{"formula": "WPt5Cu4", "sg": "P4/mmm", "xc": "PET-OMat-S (machine-learned potential)", "softest optical mode frequency at q = 0 (negative if unstable) [cm-1]": 38.56}
{"formula": "SrCrMn2F8", "sg": "Cmmm", "xc": "DFT-PBEsol", "remark": "not the ground state", "softest optical mode frequency at q = 0 (negative if unstable) [cm-1]": 37.90}
{"formula": "In2Ga3N3As2", "sg": "Cm", "xc": "PET-OMAD-S (machine-learned potential)", "softest optical mode frequency at q = 0 (negative if unstable) [cm-1]": 61.36}
{"formula": "MgZn3SeTe3", "sg": "Cm", "xc": "PET-OMAD-S (machine-learned potential)", "softest optical mode frequency at q = 0 (negative if unstable) [cm-1]": 37.48}